Calculated properties

HgMnO3 (R-3, no. 148), neutral mercury antisite on the manganese site, 40-atom cell, from the pure elements | HSE (remark: doubtful: it includes the strain energy of another functional's geometry) | E_f: 7.38 eV
MgMnCu2S4 (I-42m, no. 121) | DFT-LDA | density of states within about 0.4 eV of the Fermi energy: 0.357 states/eV per atom | spin polarisation of the electronic states near the Fermi level: 86.09 % | maximum site-projected spin moment: 3.020 μB